Formula & Symmetry & System & Method & Remark & Result \\
\hline
K2HgSe2 & C2/m & - & PET-OMat-S (machine-learned potential) & - & bulk modulus 12 GPa \\
MgCdTe$_{2}$ & P$\bar{4}$m2, #115 & - & DFT-HSE06 & - & volume 34.5 Å³ per atom \\
Ta4ZrFe5 & P4/mmm & at 6 GPa & r2SCAN+rVV10 & - & density of states within about 0.2 eV of the Fermi level 0.594 states/eV per atom; spin polarisation near the Fermi level 59.52 %; largest spin moment on one atom 1.465 μB \\
ZrTaHf6 & Amm2 & - & DFT-r2SCAN & - & density of states within about 0.2 eV of the Fermi level 0.868 states/eV per atom; shear modulus (Hill average) 38.01 GPa; Young's modulus (Hill average) 102.5 GPa; Poisson's ratio (Hill average) 0.348; longitudinal speed of sound in a polycrystal 3.578 km/s; transverse speed of sound in a polycrystal 1.727 km/s \\
RuCo2CuAl4 & R-3m & - & MACE-MPA-0 (machine-learned potential) & - & formation energy -0.52 eV per atom \\
SnPbSi$_{6}$C$_{4}$Ge$_{4}$ & Amm2, #38 & - & rSCAN & - & density of states within about 0.4 eV of the Fermi level 0.228 states/eV per atom \\
ZrHg2Sb & I-4m2 & -1.6% biaxial strain in the (001) plane & DFT-r2SCAN & - & density of states within about 0.2 eV of the Fermi level 0.449 states/eV per atom; mean Fermi velocity 4.858 10⁵ m/s; energy relative to the unstrained cell 5.493 meV/atom; mean in-plane stress, positive in tension -2.633 GPa \\
MoRu$_{3}$Ni$_{2}$ & Amm2, #38 & - & DFT-r2SCAN & - & longest distance from Mo to its first shell of neighbours 2.742 Å \\
Nb6FePd & Pm-3 & - & r2SCAN+rVV10 & - & volume 16.6 Å³ per atom \\
NaCu$_{4}$S$_{4}$ & P$\bar{3}$m1, #164 & - & DFT-r2SCAN & - & formation energy -0.50 eV per atom \\
Fe7Al & I4/mmm & - & MACE-MPA-0 (machine-learned potential) & - & lowest optical phonon at the zone centre (negative if imaginary) 168.5 cm⁻¹ \\
Hf$_{2}$TiGe & Cmcm, #63 & - & AM05 & doubtful: it includes the strain energy of another functional's geometry & formation energy -0.34 eV per atom \\
In$_{4}$Ga$_{2}$N$_{3}$As$_{3}$ & P$\bar{4}$m2, #115 & - & DFT-r2SCAN & - & density 6.090 g/cm³; mean distance to the nearest neighbour 2.262 Å; lattice constant a 3.803 Å; lattice constant c 16.32 Å; mean distance from the N site to its 4 nearest neighbours 2.192 Å \\
LiFeSn$_{2}$O$_{6}$ & R3, #146 & spin-parallel state & WC+U & - & net magnetic moment 0.50 μB per atom \\
BaLaO$_{6}$I & P312, #149 & - & MN12-SX & - & theoretical band gap 3.69 eV \\
CoPd2Ni9 & I4/mmm & I4/mmm order with 67% unlike pairs & MACE-MPA-0 (machine-learned potential) & - & volume 11.8 Å³ per atom \\
Y$_{2}$C electride & - & applied [11$\bar{2}$0]–[0001] shear of +2.25% & mBEEF & - & density of states within about 0.2 eV of the Fermi level 0.696 states/eV per atom; mean Fermi velocity 2.130 10⁵ m/s \\
LiZr$_{4}$In & Cmmm, #65 & - & DFT-PBEsol & - & bulk modulus 73 GPa \\
Ca4Ni4Al & C2/m & +0.75% biaxial strain in the (010) plane & HISS & - & theoretical band gap 0.00 eV \\
Cd3HgTe4 & Pm-3m & - & DFT-r2SCAN & - & volume 28.2 Å³ per atom \\
ScIn$_{3}$S$_{6}$ & R$\bar{3}$, #148 & ε$_{biax}$ = -1% in the (10$\bar{1}$0) plane & DFT-PBEsol & - & energy relative to the unstrained cell 1.610 meV/atom; mean in-plane stress, positive in tension -1.140 GPa \\
CuInSeS & C2, #5 & ordered, space group P1, 50% unlike pairs & DFT-r2SCAN & - & formation energy -0.54 eV per atom \\
NbCr$_{3}$C$_{4}$ & Pm$\bar{3}$m, #221 & ε$_{biax}$ = -2% in the (001) plane & SCAN+rVV10 & doubtful & energy relative to the unstrained cell 14.20 meV/atom; mean in-plane stress, positive in tension -12.66 GPa \\
Zr$_{4}$N$_{5}$ & I4/m, #87 & - & SCAN & - & density of states within about 0.2 eV of the Fermi level 0.190 states/eV per atom \\